gas-phase dissociation LaPhCl2 → LaCl2 + Ph / CCSD(T)//ωB97X-D3(BJ) (remark: not checked against measurements) / ΔE_diss(0 K) 3.45 eV
gas-phase dissociation NiMe2(cod) → NiMe(cod) + CH3, cod: 1,5-cyclooctadiene / PBE0-D3(BJ)//ωB97X-D3(BJ) (remark: not checked against measurements) / ΔE_diss(0 K) 1.65 eV
Fe(CO)₃(NH₃) → Fe(CO)₃ + NH₃ (gas phase) / CCSD(T)//ωB97X-D3(BJ) (remark: not checked against measurements; some of this molecule's thresholds have a large triples correction; spin-contaminated) / ΔE_diss(0 K) 1.41 eV
gas-phase dissociation GaMe2(iBu) → GaMe(iBu) + CH3 / CCSD(T)//ωB97X-D3(BJ) (remark: not checked against measurements) / ΔE_diss(0 K) 3.26 eV
gas-phase dissociation CrO2(NMe2)2 → CrO(NMe2)2 + O / ωB97M-V//ωB97X-D3(BJ) (remark: not checked against measurements; the double hybrid and the other functionals disagree) / ΔE_diss(0 K) 4.55 eV
gas-phase dissociation Y(NH2)(NMe2)2 → Y(NH2)(NMe2) + NMe2 / CCSD(T)//ωB97X-D3(BJ) (remark: not checked against measurements) / ΔE_diss(0 K) 3.64 eV
gas-phase dissociation TeMe(NiPr2) → TeMe + NiPr2 / ωB97M-V//ωB97X-D3(BJ) (remark: not checked against measurements) / ΔE_diss(0 K) 1.66 eV
the gas-phase dissociation TiCl4(py) → TiCl4 + pyridine, py: pyridine / ωB97M-V//ωB97X-D3(BJ) (remark: not checked against measurements) / ΔE_diss(0 K) 0.65 eV
the gas-phase dissociation Sc(tBu)Cl2 → Sc(tBu)Cl + Cl / PBE0-D3(BJ)//ωB97X-D3(BJ) (remark: not checked against measurements) / ΔE_diss(0 K) 5.30 eV
the gas-phase dissociation SnCl3(NHMe) → SnCl3 + NHMe / CCSD(T)//ωB97X-D3(BJ) (remark: not checked against measurements) / ΔE_diss(0 K) 2.86 eV
the gas-phase dissociation Al(OH)(Me-amd)2 → Al(Me-amd)2 + OH, Me-amd: N,N'-dimethylacetamidinato / r2SCAN-D4//ωB97X-D3(BJ) (remark: not checked against measurements) / ΔE_diss(0 K) 5.43 eV
gas-phase dissociation TiH(vinyl)3 → TiH(vinyl)2 + C2H3 / PBE0-D3(BJ)//ωB97X-D3(BJ) (remark: not checked against measurements) / ΔE_diss(0 K) 2.73 eV